{"formula": "Sr4Ti5Si4O22", "sg": "C2/m", "case": "at 600 K", "xc": "r2SCAN", "lattice thermal conductivity κ_L of an individual 100 nm crystallite along the a axis [W/m·K]": 1.9, "κ_L along b in a single 100 nm grain [W/m·K]": 3.1, "lattice thermal conductivity κ_L of an individual 100 nm crystallite along the c axis [W/m·K]": 1.9}
{"formula": "YbBa2SbO6", "sg": "Fm-3m", "xc": "r2SCAN", "distance between the nearest antimony and oxygen atoms [Å]": 1.99, "distance between the nearest ytterbium and oxygen atoms [Å]": 2.20, "distance between the nearest barium and oxygen atoms [Å]": 2.96}